Calculated properties

Pd8AuZn2(001) surface (space group C2/m), film thickness 17.8 Å
functional: HSE12
remark: doubtful: it includes the strain energy of another functional's geometry
surface energy: 1.5 J/m²

Fe2Co3Ni2, (100) film, about 8 Å thick (on the ordered crystal's own axes), with Mn for the outermost Fe
functional: PBEsol
net moment: 1.8 μB per atom

ZrNbSn2S8 (space group Pm), substitutional In impurity at the Sn site (site 2 of 2), 1/8 substitution
functional: r2SCAN+D3(BJ)
lattice constant a: 6.423 Å
lattice constant b: 3.601 Å
lattice constant c: 11.74 Å
mean distance from the doped site to its 6 nearest neighbours: 2.639 Å
change in volume per atom: -0.124 %

LuAlSi(100) surface (space group Cmcm), film thickness 7.9 Å
functional: r2SCAN+SOC
remark: doubtful
density of states within about 0.2 eV of the Fermi level: 0.436 states/eV per atom